According to MACE-MPA-0 (machine-learned potential), neutral Co_S (4-fold site) in Co9S8 (I4/mmm) (S-rich environment, 34 atoms per supercell) has a formation energy E_f of 4.54 eV.
According to LAK, Al2B2P3Sb (P1) has a DOS within ~0.4 eV of EF of 0.164 states/eV per atom.
At the LDA (VWN) level, Bi_Te (site 2 of 4) in ZrTiPt2Te8 (P2/m) (12.5% Bi substitution) shows a DOS within ~0.4 eV of EF of 0.507 states/eV per atom.
At the PET-OMat-S (machine-learned potential) level, zinc-blende SnGe shows a cell volume per atom of 30.0 Å3/atom.